First-principles data

Within HSE06, orthorhombic YAlSe3 (Pnma) is found to have a computed bandgap energy of 2.9 eV.

Within r2SCAN+rVV10, hexagonal BaHgGa (P6_3/mmc) is found to have a computed bandgap energy of 0.0 eV.

triclinic Al2Si2O5(OH)4 (P1) was studied in DD-r2SCANH, where its computed bandgap energy equals 9.7 eV.

orthorhombic UWO5 (P222_1) was studied in r2SCAN+U, where its computed bandgap energy equals 0.7 eV.